| formula | space group | functional | remark | result |
|---|---|---|---|---|
| cubic Ag (100) contact on tetragonal Pb2ZrTiO6 (110) [perovskite (100)] | - | r²SCAN+rVV10 with HSE06 band edges | this method failed a lab check: a barrier's change between two metals on one substrate | p-type SBH 2.69 eV |
| cubic HoAs (100)/cubic TiN (100) junction | - | r²SCAN+rVV10 | - | ideal work of separation 0.911 J/m^2; shortest nearest-neighbor distance across the interface 2.55 Å; contact potential Vc 1.19 eV |
| monoclinic AlWO4 (20-1)/tetragonal CuInS2 (101) stack | - | r²SCAN+rVV10 with HSE06 band edges | - | valence band discontinuity ΔEv (positive if higher in AlWO4) -1.16 eV; conduction band discontinuity ΔEc (positive if higher in AlWO4) -0.0139 eV |
| cubic Bi2Ir2O7 (111)/hexagonal Zn (0001) junction | - | r²SCAN+rVV10 | - | ideal work of separation 1.51 J/m^2; shortest nearest-neighbor distance across the interface 1.93 Å; contact potential Vc 1.57 eV |
| cubic Mo (100) contact on cubic Mg3NF3 (100) | - | r²SCAN+rVV10 with HSE06 band edges | this method failed a lab check: a barrier's change between two metals on one substrate | n-type SBH 1.84 eV; p-type SBH 3.64 eV |
| trigonal BaMg2As2 (0001)/cubic CdTe (111)B stack | - | r²SCAN+rVV10 with HSE06 band edges | - | valence band discontinuity ΔEv (positive if higher in BaMg2As2) 0.00753 eV; conduction band discontinuity ΔEc (positive if higher in BaMg2As2) 0.290 eV |
| ZrCoZn | Imma | DFT-r2SCAN | - | maximum magnetic moment on an individual atom 1.67 Bohr magnetons; Js 0.22 T; magnitude of the spin polarisation of the Fermi-level density of states 4 %; energy of the lowest non-ferromagnetic order relative to the ferromagnetic state 45 meV per magnetic atom |
| MoxW1−xSe2 (x = 0.5)/MoSSe heterobilayer | - | r²SCAN+rVV10 with HSE06 band edges | - | conduction band discontinuity ΔEc (positive if higher in Mo0.5W0.5Se2) -0.0188 eV |
| Co7NiSi16 | Fm-3m | DFT-r2SCAN | - | bulk modulus B 196 GPa |
| cubic Pt (110)/rhombohedral NaErS2 (10-14) junction, fit 2 | - | r²SCAN+rVV10 | - | shortest nearest-neighbor distance across the interface 2.31 Å; interface dipole 1.70 eV |
| Pnma Ir3Si4(100) on P42/nmc ZrO2(001) | - | r²SCAN+rVV10 with HSE06 band edges | this method failed a lab check: a barrier's change between two metals on one substrate | n-type SBH 0.540 eV; p-type SBH 5.15 eV |
| SnSb2Te4/WS2 heterobilayer | - | r²SCAN+rVV10 | - | interlayer binding energy 15.9 meV/Å^2; separation between the two sheets 3.52 Å; interface dipole -0.0650 eV |
| hexagonal YbSi2 (11-21)/cubic BAs (110) junction | - | r²SCAN+rVV10 | this method failed a lab check: work of separation | ideal work of separation 2.24 J/m^2 |
| hexagonal ZnO (11-20)/cubic ZnS (100) junction | - | r²SCAN+rVV10 | - | ideal work of separation 1.41 J/m^2; shortest nearest-neighbor distance across the interface 1.92 Å; interface dipole 0.408 eV |
| cubic Cs2ZrCl6 (110)/cubic Cu2O (110) stack | - | r²SCAN+rVV10 with HSE06 band edges | - | valence band discontinuity ΔEv (positive if higher in Cs2ZrCl6) -3.33 eV; conduction band discontinuity ΔEc (positive if higher in Cs2ZrCl6) -0.356 eV |
| cubic TiC (100)/cubic HoTe (100) junction | - | r²SCAN+rVV10 | - | ideal work of separation 1.39 J/m^2; shortest nearest-neighbor distance across the interface 2.35 Å; contact potential Vc 1.28 eV |